Computed values

LaSeF (space group P-6m2) by r²SCAN → VB1–VB2 splitting 0.00 eV
RbBeVO4 (space group Pna21) by r²SCAN → VB1–VB2 splitting 0.00 eV
Sn2P2S6 (space group C2/m) by r²SCAN+rVV10 → VB1–VB2 splitting 0.29 eV
Fr2KTbI6 (space group Fm-3m) by r²SCAN+rVV10 → VB1–VB2 splitting 0.00 eV
AgPH2Se4 (space group P1) by r²SCAN → VB1–VB2 splitting 0.11 eV
(NH4)2Ge7O15 (space group C2/c) by r²SCAN → VB1–VB2 splitting 0.00 eV
Rb2Li2PbO4 (space group C2/m) by r²SCAN → VB1–VB2 splitting 0.11 eV
C4H16As2N2O8 (space group P21/c) by r²SCAN+rVV10 → VB1–VB2 splitting 0.00 eV
RbAg2BrCl2 (space group P21/m) by r²SCAN+rVV10 → VB1–VB2 splitting 0.00 eV
Cs3VO3Se (space group P21/m) by r²SCAN+rVV10 → VB1–VB2 splitting 0.02 eV
AlWO4 (space group C2/m) by r²SCAN+U → VB1–VB2 splitting 0.72 eV
PdSi64 (space group R-3m) by r²SCAN → VB1–VB2 splitting 0.00 eV
NaGe2O2(AsO4) (space group C2/c) by r²SCAN → VB1–VB2 splitting 0.04 eV
KGeON (space group Pca21) by r²SCAN → VB1–VB2 splitting 0.04 eV
Bi3Mg2Sb3O14 (space group R-3m) by r²SCAN → VB1–VB2 splitting 0.10 eV
SrZn(OH)4·H2O (space group P-1) by r²SCAN → VB1–VB2 splitting 0.00 eV
Ca4Sn3GeN8 (space group R-3m) by r²SCAN → VB1–VB2 splitting 0.02 eV
Ho(SeO3)F (space group P21/c) by r²SCAN → VB1–VB2 splitting 0.00 eV
PdIBr (space group P21/c) by r²SCAN+rVV10 → VB1–VB2 splitting 0.09 eV
Na3Cd2SbS6 (space group C2/m) by r²SCAN → VB1–VB2 splitting 0.01 eV
Cu2(SO4)3 (space group C2/c) by r²SCAN → VB1–VB2 splitting 0.00 eV
NaLaBr4 (space group P2/c) by r²SCAN+rVV10 → VB1–VB2 splitting 0.05 eV
BaGa2Se4 (space group I422) by r²SCAN+rVV10 → VB1–VB2 splitting 0.00 eV
Na2ZnGeBr6 (space group R3) by r²SCAN+rVV10 → VB1–VB2 splitting 0.85 eV
Li2In2GeS6 (space group Cc) by r²SCAN → VB1–VB2 splitting 0.00 eV
Bi4O5I2 (space group P21) by r²SCAN → VB1–VB2 splitting 0.00 eV
CsKAuSb (space group P21/m) by r²SCAN+rVV10 → VB1–VB2 splitting 0.80 eV
NaZr2V3O12 (space group R-3c) by r²SCAN → VB1–VB2 splitting 0.00 eV
KLiZnCl4 (space group P21/m) by r²SCAN+rVV10 → VB1–VB2 splitting 0.19 eV
SrAu2F8 (space group I422) by r²SCAN → VB1–VB2 splitting 0.00 eV
TiV2O7 (space group Pa-3) by r²SCAN → VB1–VB2 splitting 0.00 eV
Rb3VTeSe3 (space group R3m) by r²SCAN+rVV10 → VB1–VB2 splitting 0.03 eV